First-principles data

With HSE06-D3//r²SCAN+rVV10, we obtain for AlCl3 adsorbed on bare monoclinic HfO2(001) (coverage 0.95 per nm², intact) (remark: not checked against measurements; the surface is metastable, as it has a lower form; at best metastable, as a reacted form is lower in r2SCAN+rVV10) an E_ads (vs. ½ Al2Cl6) of -3.13 eV.
Calculations on the reaction HfCp(NMe2)3 → C11H22HfN3* + H* (by C-H scission; HfCp(NMe2)3 = (cyclopentadienyl)tris(dimethylamido)hafnium) at a full inhibitor layer of butanethiol (bound by BuSH → C4H9S* + ½ H2; 6.1 per nm²), less one molecule per cell, on bare copper(111) (surface cell area 1.48 nm²) with r²SCAN+rVV10 (remark: a surface atom is drawn up, over an unknown barrier; an unconfirmed saddle) yield a C–H distance of the forming or breaking bond in the activated complex of 2.42 Å, a H–Cu distance of the forming or breaking bond in the activated complex of 1.60 Å and a C–Cu distance of the forming or breaking bond in the activated complex of 3.91 Å.
Calculations on P42/nmc-phase HfO2 with 6.25% La and 3.12% Ce cation substitution, compensated by vacancies on 1.56% of the O sites (fully relaxed Hf29La2CeO63 supercell, one special quasi-random structure) with r²SCAN+rVV10 (remark: the tetragonal cell is distorted, and is tetragonal only on average) yield an average volume per cation of 33.84 Å^3.
With scalar-relativistic LDA, we obtain for a free pair of neutral chromium and bismuth atoms (lowest-lying state found, unrestricted orbitals) (remark: unlike r2SCAN's) a net number of unpaired spins at a separation of 0.3 Å of 1, a net number of unpaired spins at a separation of 1.2 Å of 1, a net number of unpaired spins at a separation of 1.3 Å of 1, a net number of unpaired spins at a separation of 1.4 Å of 3, a net number of unpaired spins at a separation of 1.5 Å of 3 and a net number of unpaired spins at a separation of 1.6 Å of 3.
With PBE0-D3(BJ)//ωB97X-D3(BJ), we obtain for the gas-phase abstraction reaction of IrF6 with CH3 to give IrF5 and CH3F (remark: the same calculation in ωB97M-V missed its lab check on transition metals' reaction enthalpies; a ground state's spin is unsure; strong spin-orbit coupling is left out) a heat of reaction ΔH at 298 K of -125.6 kJ mol⁻¹.
With rev-vdW-DF2, we obtain for diffusion of subsurface C toward the Si-terminated IrSi(011) surface (axes b < a < c, 1.3 C atoms/nm², from its most stable site up to 2.15 Å deep to that on the surface) (remark: not checked against measurements; a whole plane shifted sideways, so it may depend on the slab's size) a ZPE-uncorrected overall barrier of 0.79 eV, a ΔZPE‡ of -0.04 eV and a ν0(300 °C) of 8.5e+12 s⁻¹.
With PBEsol, we obtain for the band of the umbrella of SiH3 bonded to Si (one mode per cell) at the reacting site after the step SiH4(g) → SiH3* + H* (at the two atoms of one dimer (bare Si and bare Si)) on clean Si0.25Ge0.75(001)-2×1 (2.5 nm² surface cell) (remark: the product may have lower forms) a harmonic normal-mode frequency of 805 cm⁻¹.
With LAK on r²SCAN geometries, we obtain for an O atom (bonded to 1 In and 3 Zn; 3.78 Å from the defect) at an O vacancy holding two H (charge +2; as one H on metal and a hydroxyl; the missing O was bonded to 4 In; nearest metals In at 1.9 Å, In at 2.2 Å, In at 2.3 Å, In at 2.3 Å and Zn at 3.5 Å) in amorphous In-Zn oxide (In:Zn = 1:1) (remark: such values missed their lab check; a learned potential made the glass) a nuclear quadrupole coupling constant C_Q of ¹⁷O of 3.29 MHz.
Calculations on an O dangling bond (backed by one Si) near the interface of SiO2 on Si(001) under 1.5% biaxial tension (5.4 Å deep in amorphous SiO2 measured from interface 1, Fermi level at the VBM of Si, H2 molecules as reservoir) with r2SCAN (remark: one site in one model; not checked against measurements) yield a defect formation energy with the hydrogen-passivated site as the starting structure, charge -1 of 2.52 eV.
With PBEsol, we obtain for randomly distributed substitutional Li on Al sites in Al3Li (Pm-3m) (5.8 defects per 100 lattice sites, i.e. 8% of the Al sublattice) a mass density of 2.15 g/cc and a ΔV/V0 vs. the defect-free crystal with equal site count (uncertainty ≥ 0.5 percentage points) of 0.4 %.
Calculations on a Ga atom (neighbours O at 1.88, 1.92, 1.96, 1.97 and 1.98 Å; nearest metal Ga at 2.87 Å; 4.31 Å from the defect) at an O vacancy (charge +1; the missing O was bonded to 3 In; nearest metals In at 2.0 Å, In at 2.2 Å, In at 2.8 Å, Ga at 3.3 Å and Ga at 3.9 Å) in amorphous 1:2:1 indium-gallium-zinc oxide with HSE06 on r²SCAN geometries (remark: not checked against measurements; a learned potential made the glass; this method's Ga and In couplings were 30 to 70% too small in two measured radicals; the isotropic part lacks core polarization; this form is never the stable one in HSE06) yield an isotropic hyperfine parameter for ⁶⁹Ga of 73.1 MHz, a smallest-magnitude principal value of the ⁶⁹Ga hyperfine tensor of 71.6 MHz, a principal ⁶⁹Ga HFCC (middle in magnitude) of 72.4 MHz and a ⁶⁹Ga hyperfine coupling Azz (largest-magnitude principal value) of 75.4 MHz.
Calculations on oxygen vacancy with incorporated sulfur near the interface between amorphous HfO2 and the amorphous InGaZn4O7 beneath it (distance from interface 1 into the amorphous InGaZn4O7: 0.6 Å) with r2SCAN (remark: one site in one model; one charge is only metastable; the glass itself may hold the carrier; includes a wider rearrangement of the stack; the same calculation in HSE06 missed its lab check) yield a thermodynamic transition level ε(+2/+1) relative to the valence band maximum of amorphous InGaZn4O7 of 1.82 eV.
Calculations on Mg on Hf's site next to interstitial H in HfZrO4 (Pc) (polar orthorhombic phase, Hf and Zr in alternate (001) planes, charge -1) with r2SCAN (remark: such values missed their lab check) yield an initial-state chemical shift of the oxygen 1s binding energy for one atom 3.0 Å from the centre of the defect, referenced to the perfect lattice of -0.49 eV, an initial-state chemical shift of the oxygen 1s binding energy for one atom 3.1 Å from the centre of the defect, referenced to the perfect lattice of -0.04 eV, an initial-state chemical shift of the oxygen 1s binding energy for one atom 3.3 Å from the centre of the defect, referenced to the perfect lattice of -0.11 eV, an initial-state O 1s core-level binding-energy shift relative to the perfect crystal (single atom 3.7 Å from the defect center, lower value of the 2 inequivalent sites at that distance) of -0.14 eV and an initial-state O 1s core-level binding energy shift relative to the pristine crystal for an atom 3.7 Å from the defect center (higher value of 2 inequivalent site types at that distance) of -0.06 eV.
With optB88-vdW//rev-vdW-DF2, we obtain for the surface reaction COH_ads → OH_ads + C_ads over Mo(110) (remark: the same calculation in rev-vdW-DF2 missed its lab check) a forward barrier Ea,fwd, referenced to the adsorbed reactant of 0.69 eV.
Calculations on the (223) face of cobalt disilicide (CoSi2) (fluorite-type, no reconstruction, stoichiometric stepped surface with (111) terraces ending in a full Si-Co-Si layer, edge termination ranked second in stability by PBEsol at the midpoint of the chemical potential range, minimum coordination number 5 (on Si)) with LDA on rescaled PBEsol geometries (remark: not checked against measurements) yield a surface energy of 2.1 J/m².
Calculations on the gas-phase dissociative ionization e⁻ + Nb(O)Me → NbMe + O⁺ + 2 e⁻ with CCSD(T)//ωB97X-D3(BJ) (remark: not checked against measurements; a large triples correction) yield a thermochemical onset at 0 K of 21.26 eV.
With HSE06, we obtain for regular Hf-O bond near the a-HfO2/a-SiO2 interface (2.1 Å into the amorphous HfO2 from interface 1, total charge 0, reaction: among the atoms of Hf-O + H2O, a step that breaks Hf-O, Hf-O, Hf-O and O-H and forms Hf-O, Hf-O, Hf-O, Hf-O, Hf-O and O-H) (remark: one path at one site in one model; a more direct path may be much lower; not checked against measurements) a transition-state energy relative to the isolated neutral site and gas-phase H2O of 2.15 eV.
Calculations on the gas-phase reaction MoHBr4 → MoBr3 + HBr with ωB97M-V//PBE0-D3(BJ) (remark: not checked against measurements; unsure, as CCSD(T) disagrees; spin-contaminated; the products need a change of spin) yield a one-step enthalpy of the transition state relative to the reactants at 298 K of 84.1 kJ mol⁻¹, a ΔG‡ (298 K, 1 bar), one step of 79 kJ mol⁻¹, a ΔG‡ (500 K, 1 bar), one step of 76 kJ mol⁻¹ and a ΔG‡ (700 K, 1 bar), one step of 73 kJ mol⁻¹.
With ωB97X-D3(BJ), we obtain for gaseous TaF⁺ (quartet, cation of: tantalum monofluoride) a ZPE of 0.050 eV and a vibrational wavenumber in the harmonic approximation of 799 cm⁻¹.
Calculations on the reaction O-H* + MoOCl4 → O-MoCl4(OH)* on amorphous Ta2O5 with 4.7 OH per nm² (1.27 nm² cell) with HSE06-D3(BJ)//r²SCAN+rVV10 (remark: r2SCAN+rVV10 missed its lab check on barriers; includes a surface proton's move; one patch of a glass that a learned potential made; the slab has a lower form) yield a ΔE‡ (from the adsorbed state) of 0.79 eV.
Calculations on a free-standing (100) film of 6 cation layers cut from polar orthorhombic (Pca21) ZrO2 (polar axis c, 1×2 cell, bare, doped with 2 Y for Zr and 1 O vacancy per 51 Å² cell, dopants in the middle layers) with LDA on r²SCAN+rVV10 geometries (remark: not checked against measurements; the doped film is only metastable) yield an energy to dissolve bixbyite Y2O3 in the host and precipitate monoclinic ZrO2 of 0.467 eV per Y and a doping-induced change in vacuum-level offset (absolute value) of 0.30 eV.
Calculations on the reaction N-H* + AlEt3 → N-AlEt2* + C2H6 (first ligand exchange) on NH2- and H-covered AlN(10-10), each outermost Al bearing one NH2 and each outermost N one H (0.93 nm² supercell) with transition-state theory on HSE06-D3(BJ)//r²SCAN+rVV10 (remark: r2SCAN+rVV10 missed its lab check on barriers) yield a log10(k/s⁻¹) from the adsorbed state at 100 °C of -1.9, a log10(k/s⁻¹) from the adsorbed state at 200 °C of 1.0, a log10(k/s⁻¹) from the adsorbed state at 300 °C of 2.9 and a log10(k/s⁻¹) from the adsorbed state at 400 °C of 4.3.
Calculations on PH on β-Mo2N(001) with both Mo and N atoms in the terminating layer with optB88-vdW//rev-vdW-DF2 (remark: the same calculation in rev-vdW-DF2 missed its lab check; the program warned about an electronic state) yield a formation energy referenced to gas-phase PH3 and H2 of -2.34 eV.
With RPBE on rescaled r²SCAN geometries, we obtain for an isolated 1.07 nm thick (0001) slab of elemental ruthenium (Ru) (P63/mmc) (slab of 5 atomic layers, ordered H adlayer (7.9 atoms/nm²) on the top surface, 300 K, transport along [1-100]) (remark: not checked against measurements) a ballistic conductance per width G/W at -0.2 eV relative to the Fermi level of 19.8 G₀/nm, a ballistic conductance per width G/W at -0.1 eV relative to the Fermi level of 21.4 G₀/nm, a ballistic conductance per width G/W at +0.1 eV relative to the Fermi level of 21.8 G₀/nm and a ballistic conductance per width G/W at +0.2 eV relative to the Fermi level of 21.8 G₀/nm.
Calculations on (cyclopentadienyl)tris(dimethylamido)hafnium adsorbed on a full inhibitor layer of trimethoxy(phenyl)silane (bound by SiPh(OMe)3 + H* → SiC8H11O2* + CH4O; 2.1 per nm²), less one molecule per cell, on amorphous SiO2 film surface with an areal OH density of 4.1/nm² (surface cell area 1.45 nm²) with transition-state theory on rev-vdW-DF2//r²SCAN+rVV10 (remark: not checked against measurements; one patch of a glass that a learned potential made; the reference layer relaxed to a lower form; the slab has a lower form; with estimated vibrations) yield a kB T² d ln k_des/dT for molecular desorption at 250 °C of 0.89 eV, a log10 of the molecular desorption rate constant in s⁻¹ at 150 °C of 8.5, a log10 of the molecular desorption rate constant in s⁻¹ at 250 °C of 10.5 and a log10 of the molecular desorption rate constant in s⁻¹ at 350 °C of 11.9.
With r²SCAN+rVV10, we obtain for SiH3(NMe2) adsorbed on bare bixbyite In2O3(111) (coverage 0.56 per nm², reacted: split into SiC2H8N (on In and O) and H (on O), 1 Si-H bond opened) (remark: not checked against measurements; electrons probably enter the slab's conduction band, so it's sensitive to the cell and method; other products may be lower) a reactive adsorption energy from the gas (negative if exothermic) of -3.16 eV.
With LAK on r²SCAN geometries, we obtain for an O atom (bonded to 3 In; 3.10 Å from the defect) at an O vacancy holding two H (charge 0; as two H on metals; the missing O was bonded to 3 In; nearest metals In at 1.9 Å, In at 2.2 Å, In at 2.3 Å, Zn at 2.9 Å and Zn at 3.2 Å) in amorphous 4:2:3 indium-gallium-zinc oxide (remark: such values missed their lab check; a learned potential made the glass; the sign means little, as η is near 1) a nuclear quadrupole coupling constant C_Q of ¹⁷O of 3.34 MHz.
Calculations on the surface reaction CH3C(O)CHC(CH2)O* + O* ⟶ CH2C(O)CHC(CH2)O* + OH* on the Rh(211) slab with rev-vdW-DF2 (remark: not checked against measurements) yield a surface reaction energy ΔE, each adsorbate in its own cell of -0.35 eV.
Calculations on an O atom (bonded to 1 In, 1 Ga and 1 Zn; to 1 Ga and 2 Zn without the defect; 3.86 Å from the defect) at interstitial H (charge +1; as a hydroxyl; nearest metals Ga at 2.4 Å, In at 2.6 Å, Zn at 2.7 Å, Zn at 2.7 Å and Ga at 2.9 Å) in InGaZnO4 quenched into the amorphous state at 3 K ps⁻¹ with HSE06 on r²SCAN geometries (remark: such values missed their lab check; a learned potential made the glass) yield a nuclear quadrupole coupling constant C_Q of ¹⁷O of 5.58 MHz.
With transition-state theory on HSE06-D3(BJ)//r²SCAN+rVV10, we obtain for the reaction C6H4N3* + H* → benzotriazole at a full inhibitor layer of benzotriazole (bound by benzotriazole + NH2* → C6H4N3* + NH3; 3.4 per nm²) on amorphous Si3N4 surface with 4.3 NH2 nm⁻² and 4.3 NH nm⁻² (surface cell area 1.16 nm²) (remark: r2SCAN+rVV10 missed its lab check on layers' densities and losses; its edge-sharing tetrahedra may be unusually reactive; one patch of a glass that a learned potential made; the loss may only thin the layer; the products lie above the transition state; the saddle may be that of another motion; the slab has a lower form) a log10(net TOF / s⁻¹) at 150 °C, without competing reactions of -30.2, a log10(net TOF / s⁻¹) at 250 °C, without competing reactions of -21.1, a log10(net TOF / s⁻¹) at 350 °C, without competing reactions of -15.0 and a log10(net TOF / s⁻¹) at 450 °C, without competing reactions of -10.7.
With LAK + Boltzmann transport, we obtain for Al-terminated θ-CuAl2(110) under a thin melt-quenched SiOCH layer (layer of 53 atoms per nm², mean of 2 samples, cut with its top layer 1.35 Å above the next (Al) layer, termination variant 1, 163 Å² surface cell) (remark: the same calculation in r2SCAN missed its lab check on pure metals; a learned potential made the layer) a diffusivity of surface scattering, 1 - p (0 if perfectly specular) of 0.646, a Δρ·d per surface, thick-film limit, averaged over current directions of 8.68 μΩ cm nm, a (ρ − ρ_bulk)·d per surface of a thick film, current parallel to [001] of 7.85 μΩ cm nm and a (ρ − ρ_bulk)·d per surface of a thick film, current parallel to [1-10] of 9.51 μΩ cm nm.
Calculations on the gas-phase abstraction Ru(PhEt)(chd) + OH → Ru(cyclo[C(CHCH3)CHCHCHCHCH])(chd) + H2O (PhEt: ethylbenzene, chd: 1,3-cyclohexadiene) with ωB97M-V//ωB97X-D3(BJ) (remark: this method missed its lab check on activation energies) yield an activation enthalpy at 298 K relative to the separated reactants on the doublet surface of -54.9 kJ mol⁻¹.